## HfFeH (space group Pmma)
HSE06 results
remark: doubtful: it includes the strain energy of another functional's geometry
formation energy from the elements: -0.14 eV atom⁻¹